{"formula": "Hf2ZrN(100) slab", "sg": "No. 65", "case": "4.8 Å film", "xc": "N12", "remark": "doubtful: it includes the strain energy of another functional's geometry", "surface formation energy [J/m²]": 1.97}